ilmenite-type zinc metagermanate, Cr_{Zn}, 1 out of 8 / WC (remark: doubtful: it includes the strain energy of another functional's geometry) / substitutional energy 0.61 eV